- NbSe3 (space group No. 63): r²SCAN+rVV10 out-of-plane distance between a layer's outermost nuclei 6.16 Å, basal spacing of the crystal 9.38 Å, min. interlayer contact length 3.68 Å
- TiP2Se6 (space group R3): r²SCAN+rVV10 out-of-plane distance between a layer's outermost nuclei 3.39 Å, lattice strain on going from bulk to free-standing monolayer 0.3 %, basal spacing of the crystal 6.63 Å, min. interlayer contact length 3.81 Å
- C (space group No. 166): r²SCAN+rVV10 out-of-plane distance between a layer's outermost nuclei 6.25 Å, lattice strain on going from bulk to free-standing monolayer 0.0 %, basal spacing of the crystal 8.17 Å, min. interlayer contact length 3.38 Å
- SSe3Ti2 (space group No. 6): r²SCAN+rVV10 out-of-plane distance between a layer's outermost nuclei 3.09 Å, lattice strain on going from bulk to free-standing monolayer 0.0 %, basal spacing of the crystal 6.03 Å, min. interlayer contact length 3.58 Å
- CaCl6Mn (space group No. 5): r²SCAN+U+rVV10 out-of-plane distance between a layer's outermost nuclei 2.70 Å, basal spacing of the crystal 5.67 Å, min. interlayer contact length 3.47 Å
- CoPdSe4 (space group P2/m): r²SCAN+rVV10 out-of-plane distance between a layer's outermost nuclei 2.80 Å, basal spacing of the crystal 4.92 Å, min. interlayer contact length 2.91 Å
- AsP (space group R3m): r²SCAN+rVV10 out-of-plane distance between a layer's outermost nuclei 1.30 Å, lattice strain on going from bulk to free-standing monolayer -5.9 %, basal spacing of the crystal 3.34 Å, min. interlayer contact length 3.00 Å
- CSe2TaV (space group No. 156): r²SCAN+rVV10 out-of-plane distance between a layer's outermost nuclei 5.68 Å, lattice strain on going from bulk to free-standing monolayer 0.0 %, basal spacing of the crystal 8.92 Å, min. interlayer contact length 3.74 Å
- Al2NiSe4 (space group No. 166): r²SCAN+rVV10 out-of-plane distance between a layer's outermost nuclei 9.37 Å, lattice strain on going from bulk to free-standing monolayer 0.0 %, basal spacing of the crystal 12.73 Å, min. interlayer contact length 4.01 Å
- As2FeO (space group No. 26): r²SCAN+rVV10 out-of-plane distance between a layer's outermost nuclei 5.08 Å, basal spacing of the crystal 7.40 Å, min. interlayer contact length 3.39 Å
- TiGe2F8 (space group C2/m): r²SCAN+U+rVV10 out-of-plane distance between a layer's outermost nuclei 2.69 Å, basal spacing of the crystal 4.86 Å, min. interlayer contact length 2.96 Å
- HfMo2O8 (space group No. 163): r²SCAN+rVV10 out-of-plane distance between a layer's outermost nuclei 6.89 Å, lattice strain on going from bulk to free-standing monolayer -1.7 %, basal spacing of the crystal 5.70 Å, min. interlayer contact length 2.87 Å